First-principles data

Compound & Symmetry & Method & d$_{max}$ from Pb to its first coordination shell [angstrom] \\
\hline
PZT 50/50 (Pb$_2$ZrTiO$_6$) & Pmm2 & GGA-PBEsol & 2.902 \\